Simulation summary

Crystal	Functional	Ni-I separation at the saddle point for the dissociating bond [angstrom]	Magnitude of the TS imaginary frequency with the slab atoms held fixed [cm⁻¹]	Total net Bader charge of the adsorbed species in the TS geometry [e]	E_ZPE(TS) − E_ZPE(IS) [eV]
reaction NiI* → Ni* + I* on Ni/Si-terminated NiSi(010) (axes b < a < c)	rev-vdW-DF2	3.41	25	-0.71	-0.01